Within HSE06 ΔSCF on r2SCAN geometries, C_O in monoclinic Ga2O3 (charge 0, on the O site with 3 Ga at 1.84 to 1.94 Å, atom: Ga with 5 O at 1.96 to 2.21 Å and 1 C at 1.97 Å, 2.0 Å from the defect) (remark: such values missed their lab check, which had only other elements) is found to have a core-level Ga 2p binding-energy shift (relative to the same site in the perfect crystal) of -0.51 eV and a core-level Ga 2p binding-energy shift (relative to the mean over Ga's sites in the perfect crystal) of -0.56 eV.
Within HSE06 ΔSCF on r2SCAN geometries, a Ga atom (with a share of the trapped electrons; neighbours O at 1.84, 1.87 and 1.99 Å; nearest metal Ga at 2.57 Å; 1.45 Å from the defect) at an O vacancy (charge 0; the missing O was bonded to 2 Ga and 1 Zn; nearest metals Ga at 1.4 Å, Ga at 1.6 Å, Zn at 2.2 Å, Ga at 3.3 Å and In at 3.3 Å) in InGaZnO4 (amorphous, low density, 5.24 g/cm³) (remark: not checked against measurements; a learned potential made the glass) is found to have a core-level Ga 2p binding-energy shift (relative to its element's mean in the defect-free film) of -0.24 eV.